Simulation summary

crystal, system, method, remark, ¹⁷O quadrupole coupling constant (C_Q) [MHz], η (EFG)
amorphous InGaZnO4 generated with a cooling rate of 3 K/ps, "O atom (neighbours Zn at 1.98 Å (which has 4 O), In at 2.03 Å (4 O), In at 2.13 Å (6 O); 2.42 Å from the defect) at an O vacancy (charge +2; the missing O was bonded to 1 In, 1 Ga and 2 Zn; nearest metals Zn at 2.1 Å, Zn at 2.3 Å, In at 2.5 Å, Zn at 3.0 Å and Ga at 3.1 Å)", DFT-r2SCAN, "such values missed their lab check; a learned potential made the glass; includes a lasting rearrangement of the glass; the sign means little, as η is near 1", -3.54, 0.92